According to HSE06+BSE, rhombohedral CdO$_4$Sc$_2$ (space group R3m, rhombohedral) has a binding energy of the lowest direct exciton of 0.502 eV, an energy of the lowest bright exciton of 3.234 eV and a refractive index at 589 nm with excitons of 2.143.
At the G0W0+BSE level, CaClI (space group C2/m) (+3% uniaxial strain along [001], other dimensions held) shows a binding energy of the lowest direct exciton of 1.093 eV, an energy of the lowest bright exciton of 5.713 eV and a refractive index at 589 nm with excitons of 1.839.
According to G0W0+BSE, monoclinic ordered K$_{0.25}$Na$_{0.75}$CN (space group Pm, monoclinic) has a binding energy of the lowest direct exciton of 4.278 eV, an energy of the lowest bright exciton of 5.787 eV and a refractive index at 589 nm with excitons of 1.331.
At the HSE06+BSE level, zircon-type HfO$_4$Si shows a binding energy of the lowest direct exciton of 1.181 eV, an energy of the lowest bright exciton of 6.452 eV and a refractive index at 589 nm with excitons of 1.928.
At the HSE06+BSE level, C2H6Zn (space group P21/c) (at 2 GPa) shows a binding energy of the lowest direct exciton of 1.071 eV, an energy of the lowest bright exciton of 4.936 eV and a refractive index at 589 nm with excitons of 1.971.
According to HSE06+BSE, tetragonal F$_6$Fr$_3$Sc (space group I4/m, tetragonal) (cell parameters taken from Fr$_3$LuF$_6$) has a binding energy of the lowest direct exciton of 1.671 eV, an energy of the lowest bright exciton of 6.282 eV and a refractive index at 589 nm with excitons of 1.590.
According to HSE06+BSE, monoclinic LiO$_6$Sc$_2$Ta (space group P2$_1$/c, monoclinic) has a binding energy of the lowest direct exciton of 0.657 eV, an energy of the lowest bright exciton of 5.066 eV and a refractive index at 589 nm with excitons of 2.208.
According to HSE06+BSE, Ca1 N2 Ti1 (space group I-42d) (keeping the CaSnN2 lattice) has a binding energy of the lowest direct exciton of 0.454 eV, an energy of the lowest bright exciton of 3.208 eV and a refractive index at 589 nm with excitons of 2.846.